First-principles data

Crystal & System & Functional & ¹⁷O isotropic hyperfine coupling constant [MHz] & Anisotropic part b of the ¹⁷O hyperfine interaction (A∥ = a$_{iso}$ + 2b) [MHz] & C$_Q$(¹⁷O) [MHz] & Asymmetry of the EFG tensor & Integrated spin magnetization in the atom's Voronoi volume [electrons] & Site-projected net spin of s character (PAW sphere) [electrons] \\
\hline
monoclinic HfO$_2$ & defect pair of Sc at the Hf position and the O vacancy, charge +2, spin 1/2, on the O site with 3 Hf at a mean 2.08 Å, about C1 symmetry, nucleus: O with 3 Hf at 2.04 to 2.19 Å, 2.56 Å from the atom with the most spin & DFT-HSE06 & -19.7 & -16.9 & -1.98 & 0.83 & 0.098 & 0.003 \\